Computed values

We ran PBEsol (partly with r2SCAN force constants) + T-matrix on the Si vacancy in Si (silicon) (net charge +2 e) (remark: not checked against measurements; the change in the bonds probably reaches beyond the atoms calculated; from a small supercell, whose images affect the defect strongly; a lower structure may have been missed; this charge state may not be the stable one; rough, as an atom is too loosely held to be harmonic; sensitive to a small gap between the defect's levels) and found that its lowest resonance frequency of phonon scattering from scattering phase shifts, sharp and broad resonances alike is 1.9 THz.